Computed values

KNa2 in P6_3/mmc, neutral Na self-interstitial (Na(i)), cell size N_atoms = 36 | r²SCAN | density of states within about 0.4 eV of the Fermi level: 0.546 states/eV per atom
ordered ZnGe0.5Si0.5N2 in Pm, neutral N on the Zn site (N(Zn)) (4-fold site), cell size N_atoms = 32 | r2SCAN+D3(BJ) | net spin moment of the cell: 1 μB | largest spin moment on one atom: 0.412 μB
Ca3YAl8 in P3m1, Ti replacing Ca (Ti(Ca)) (next to 12 Al and 4 Ca), substituted fraction x = 1/9 | MACE-MPA-0 (machine-learned potential) | substitution energy: 0.79 eV
Ca2HfO4 in Pbam, (1 0 0)-oriented surface, 5.7 Å thick | HISS | electron affinity: 2.90 eV